Calculations on HgAlInS2Te2 in C2 with PBEsol+D3(BJ) yield a volume per atom of 27.3 A^3/atom.
Calculations on cubic Ru3 W1 in Pm$\bar{3}$m with DFT (LDA) yield a volume per atom of 13.7 A^3/atom.
Calculations on orthorhombic Cu2 Rh5 in Immm with PET-OMAD-S (machine-learned potential) yield a volume per atom of 13.0 A^3/atom.
Calculations on trigonal Sb4 Si1 Te7 in P$\bar{3}$m1 (+1.2% biaxial strain in the (0001) plane) with r2SCAN+rVV10 yield a volume per atom of 31.8 A^3/atom.